At the r²SCAN+rVV10 level, the reaction Al-O + H2 → Al-H + H-O of one molecule with one Al-O bond in amorphous Al2SiO5 (at one 1.76 Å bond picked as typical, with the attacked Al bonded to 4 O, and the leaving O to 3 Al at angles of 114° and 128° to the bond) (remark: a learned potential made the glass; the attacked bond doesn't fully break) shows a calculated E$_g$(Γ) of the product cell of 4.50 eV.
According to PBE0-D3(BJ) on r²SCAN+rVV10 geometries, the reaction As-As + H2 → As-H + H-As of one molecule with one As-As bond in amorphous As2Se3 (at one 2.54 Å bond picked for a low product, with the attacked As bonded to 2 Se and 1 As, and the leaving As to 2 Se and 1 As at angles of 84° and 114° to the bond) (remark: a learned potential made the glass; a higher saddle may lie on the way) has a calculated gamma-point energy gap of the simulation cell at the TS geometry of 1.64 eV.
At the r²SCAN+rVV10 level, the reaction Si-O + HBr → Si-Br + H-O of one molecule with one Si-O bond in amorphous MgSiO3 (at one 1.64 Å bond picked for a low transition state, with the attacked Si bonded to 4 O, and the leaving O to 1 Si and 2 Mg at angles of 116° and 134° to the bond) (remark: a learned potential made the glass; the highest of 2 saddles; a higher saddle may lie on the way) shows a calculated gamma-point energy gap of the simulation cell at the TS geometry of 4.32 eV.
At the r²SCAN+rVV10 level, the reaction B-N + HBr → B-Br + H-N of one molecule with one B-N bond in a-SiBCN (8 at.% H, Si$_{28}$B$_{24}$N$_{54}$C$_8$H$_{10}$ supercell) (at one 1.47 Å bond selected for low product energy, attacked B coordinated by 3 N, leaving N by 3 B, B–N–B angles of 96° and 118° to the breaking bond) (remark: the glass is a bond-switching model; this glass's gap and easiest reactions may be those of defects; the attacked bond doesn't fully break) shows a calculated gamma-point energy gap of the simulation cell at the TS geometry of 2.66 eV and a calculated E$_g$(Γ) of the product cell of 2.66 eV.
According to PBE0-D3(BJ) on r²SCAN+rVV10 geometries, the reaction P=O + HCl → P(Cl)-OH of one molecule with one P=O bond in glassy phosphosilicate network of composition Si$_{32}$P$_4$O$_{74}$ with 0.125 P atoms per Si (at one representative 1.45 Å bond, attacked P with P–O bond lengths of 1.45, 1.55, 1.55 and 1.59 Å, double-bonded O bound to 1 P) (remark: the glass is a bond-switching model) has a calculated E$_g$ (Γ point, unreacted cell without the molecule) of 7.79 eV, a calculated HOMO–LUMO gap of the reactant-complex cell at Γ of 7.53 eV, a calculated gamma-point energy gap of the simulation cell at the TS geometry of 6.85 eV and a calculated E$_g$(Γ) of the product cell of 7.47 eV.
At the PBE0-D3(BJ) on r²SCAN+rVV10 geometries level, the reaction Si-CH3 + HBr → Si-Br + CH4 of one molecule with one Si-CH3 bond in organosilicate glass (SiCOH) with one methyl group to each Si (modelled as Si22C22O33H66) (at one 1.84 Å bond picked for a low transition state, with the attacked Si bonded to 3 O and 1 C, and the leaving C to 3 H and 1 Si at angles of 111°, 111° and 112° to the bond) (remark: the glass is a bond-switching model) shows a calculated E$_g$ (Γ point, unreacted cell without the molecule) of 7.60 eV, a calculated HOMO–LUMO gap of the reactant-complex cell at Γ of 7.72 eV, a calculated gamma-point energy gap of the simulation cell at the TS geometry of 5.79 eV and a calculated E$_g$(Γ) of the product cell of 7.64 eV.
At the PBE0-D3(BJ) on r²SCAN+rVV10 geometries level, the reaction Mg-O + NH3 → Mg-NH2 + H-O of one molecule with one Mg-O bond in non-crystalline CaMgSi$_2$O$_6$ (typical Mg–O bond of 1.96 Å, with 4 O around the attacked Mg and 1 Si, 1 Mg and 1 Ca on the leaving O, at angles of 104° and 127° to the bond) (remark: a learned potential made the glass; the attacked bond doesn't fully break) shows a calculated gamma-point energy gap of the simulation cell at the TS geometry of 6.10 eV and a calculated E$_g$(Γ) of the product cell of 5.68 eV.
According to r²SCAN+rVV10, the reaction Sn-O + HF → Sn-F + H-O of one molecule with one Sn-O bond in non-crystalline ZnSnO$_3$ (at a representative 2.04 Å Sn–O bond, with the attacked Sn coordinated by 6 O, and the leaving O by 2 Sn and 1 Zn at 127° and 128° to that bond) (remark: a learned potential made the glass; the molecule falls apart with no barrier; the attacked bond doesn't fully break) has a calculated E$_g$(Γ) of the product cell of 1.07 eV.